Calculations on the vacancy-mediated jump of one Ru solute atom into an adjacent vacant W site in W (Im-3m, #229) (2.74 Å jump with fractional vector 0.5, 0.5, 0.5) with PBEsol + a wind-force scattering model (remark: the same calculation in r2SCAN missed its lab check; its sign is often wrong in transition metals) yield a K (= Z*$_w$·ρ, j ∥ jump direction, negative along the electron flow) of -288 micro-ohm cm.

Calculations on the vacancy-mediated jump of one V solute atom into an adjacent vacant Mo site in Mo (Im-3m, #229) (2.73 Å jump with fractional vector 0.5, 0.5, 0.5) with RPBE + a wind-force scattering model (remark: the same calculation in r2SCAN missed its lab check; its sign is often wrong in transition metals) yield a K (= Z*$_w$·ρ, j ∥ jump direction, negative along the electron flow) of 82 micro-ohm cm.